[ωB97M-V//ωB97X-D3(BJ)] PF3⁺ + Rh(CO) + 2e⁻ fragmentation channel of gas-phase Rh(CO)(PF3) under electron impact (remark: not checked against measurements): thermochemical threshold energy at 0 K = 12.73 eV